Computed values

Calculations on hafnium zirconium platinum antimonide (HfZr₂Pt₄Sb₄) in I4̄2m with r²SCAN yield a cell parameter a of 6.371 Å and a lattice parameter c of 12.53 Å.

With HSE, we obtain for the (001) surface of CrBr2 in P42/mnm (9.4 Å film) an ionization energy of 6.26 eV.

With r²SCAN, we obtain for MgCdAgInS4 in Cm an average electron effective mass of 0.18 m₀.

Calculations on intermetallic CaAuZn₃(110) surface in Cmcm (20.5 Å film) with r²SCAN yield a computed bandgap of 0.00 eV.